## gas-phase oxidative addition Ir(EtCp) + NH3 → IrH(EtCp)(NH2)
PW6B95-D3(BJ)//ωB97X-D3(BJ) results
remark: the same calculation in ωB97M-V missed its lab check on activation energies; strong spin-orbit coupling is left out
activation enthalpy at 298 K (from separated reactants, singlet path): -79.1 kJ/mol

## gaseous Hf(NEt2)4, name: tetrakis(diethylamido)hafnium
ωB97M-V without VV10//ωB97X-D3(BJ) results
dipole moment: 0.57 D

## V3B4 (Immm), averaged over orientations, single crystal with fully diffuse surfaces
RPBE + a Boltzmann size-effect model results
remark: not checked against measurements; its bulk resistivity comes from a calculation that missed its lab check
thin-film resistivity at 295 K (5 nm thick): 19.7 μΩ cm
thin-film resistivity at 295 K (10 nm thick): 15.2 μΩ cm
thin-film resistivity at 295 K (20 nm thick): 12.9 μΩ cm
thin-film resistivity at 295 K (50 nm thick): 11.5 μΩ cm

## TiAl3 (I4/mmm), Na migration by the vacancy mechanism, on Al's site, paired with a vacancy of Al
r2SCAN results
remark: this method missed its lab check; an upper bound
activation energy of diffusion at a fixed vacancy concentration: 1.11 eV